DFT results

crystal; system; theory; remark; result
Fm-3m CaS(100) on P42/mnm GeO2(100); -; r²SCAN+rVV10; -; "W_sep 0.33 J m⁻²; closest atomic contact across the interface 2.73 Å; dipole potential step across the interface -0.69 eV"
amorphous La2Si2O7 on GaN; -; r2SCAN; a learned potential made the glass; "dielectric layer mass density 4.480 g/cm3; optical permittivity of the dielectric 3.163"
F-43m GaP(110) on F-43m SiGe(110), fit 2; -; HSE06; this method missed its lab check; "valence band offset of GaP with respect to SiGe -0.83 eV; conduction band offset of GaP with respect to SiGe 0.36 eV"
amorphous AlN on InGaAs2; -; r²SCAN with hybrid band edges; "a learned potential made the glass; this method failed its lab check"; "conduction band offset of AlN with respect to InGaAs2 1.973 eV; valence band offset of InGaAs2 with respect to AlN 1.145 eV"
Ho/AlN(10-10) interface; -; r²SCAN with HSE06 band edges; "this method failed its lab check; 4f levels left out"; "electron barrier height 2.23 eV; hole barrier height 3.38 eV"
TiSi2/Si(111) interface, with Ge segregated at the interface; -; r2SCAN; -; interface energy 1.33 J m⁻²
monoclinic Y2MoO6(010)/HfO2(010) (Pbca) interface; -; r²SCAN+rVV10 with HSE06 band edges; -; "valence band offset of Y2MoO6 with respect to HfO2 0.54 eV; conduction band offset of Y2MoO6 with respect to HfO2 -2.14 eV"
film of orthorhombic BiF3(010) on cubic GaN(100); -; r²SCAN+rVV10; -; "W_sep 2.85 J m⁻²; closest atomic contact across the interface 1.89 Å; dipole potential step across the interface -1.45 eV"
Ti(0001) on Bi2O3(−101) (bismite structure); -; r²SCAN+rVV10; "the interface didn't stay intact; this method failed its lab check"; "W_sep 4.82 J m⁻²; effective work of adhesion min(W_sep, 2γ_metal) 4.81 J m⁻²; Young's contact angle 0 °"
a-Hf0.6Sn0.4O2 in contact with GaN; -; r²SCAN with hybrid band edges; a learned potential made the glass; valence band offset of GaN with respect to Hf0.6Sn0.4O2 1.138 eV
NiSi(100) film on Si(111) substrate, Zr on the Ni site at the interface; 0.65×10¹⁴ per cm²; r2SCAN; "another sort of site lies lower; the contact is strongly strained; an idealized interface; this method failed its lab check"; bulk-to-interface segregation energy ΔE_seg (NiSi bulk reference) -1.23 eV
crystalline Nb3ZrC4 gate electrode on a-Al2O3, with 4.5 interfacial O atoms per nm²; -; r²SCAN with HSE06 band edges; "a learned potential made the glass; doubtful"; hole barrier height 4.347 eV
Sc3Si5/AlN(000-1) interface; -; r2SCAN; -; interface energy 1.41 J m⁻²
Yb3Si5 on 4H-SiC(0001); -; r²SCAN with HSE06 band edges; this method failed its lab check; "electron barrier height 1.27 eV; hole barrier height 1.87 eV"
LuSi/GaN(0001) interface; -; r²SCAN with HSE06 band edges; this method failed its lab check; "electron barrier height 0.58 eV; hole barrier height 2.57 eV"
PtTe2/GaP(110) interface; -; r2SCAN; -; interface energy 0.46 J m⁻²
Sc3Si5 on Si(001), with segregated C; -; r²SCAN with HSE06 band edges; this method failed its lab check; "electron barrier height 0.03 eV; hole barrier height 1.09 eV"
1L WSi2N4 contacted by ZrC(100); -; r²SCAN+rVV10 with HSE06 band edges; this method failed a lab check: a barrier's change between two contacts, against spectra; "electron barrier height 0.733 eV; hole barrier height 1.961 eV"
Fe incorporated on Al or Ga sites at the AlN/GaN(0001) heterojunction interface; 2.85×10¹⁴ per cm²; HSE06; -; "bulk-to-interface segregation energy ΔE_seg (GaN bulk reference) -0.08 eV; bulk-to-interface segregation energy ΔE_seg (AlN bulk reference) 0.00 eV; partitioning energy (bulk AlN minus bulk GaN) -0.08 eV; change in the band discontinuities ΔE_v and ΔE_c (AlN minus GaN) -0.07 eV"
Mo on Ga2AsP(110); -; r²SCAN with HSE06 band edges; "this method failed a lab check: a barrier's change between two contacts on one III–V crystal; this method failed a lab check: a barrier's change between two nitrides or other such compounds on Si or Ge"; "electron barrier height 0.88 eV; hole barrier height 0.93 eV"
P-3m1 TiS2(0001) on P42/mnm MgF2(110); -; r²SCAN+rVV10; -; "W_sep 0.25 J m⁻²; closest atomic contact across the interface 2.98 Å; dipole potential step across the interface -0.05 eV"
Hf/InGaAs2(110) interface; -; r2SCAN; -; interface energy -0.85 J m⁻²
film of tetragonal TiAl3(001) on tetragonal Hf3Ge(100); -; r²SCAN+rVV10; -; "W_sep 3.31 J m⁻²; closest atomic contact across the interface 2.57 Å; work function difference (TiAl3 minus Hf3Ge) 0.62 eV"
film of cubic CdTe(100) on rhombohedral LiCoO2(10-14); -; r²SCAN+rVV10; -; "W_sep 0.49 J m⁻²; closest atomic contact across the interface 2.30 Å; dipole potential step across the interface 0.68 eV"